According to WC, InScO3 (R32) has a hole conductivity effective mass (directional harmonic mean) of 1.374 m_0.

At the GGA-PBEsol level, GaInO$_{3}$ (R3) (remark: doubtful) shows a hole conductivity effective mass (directional harmonic mean) of 2.001 m_0.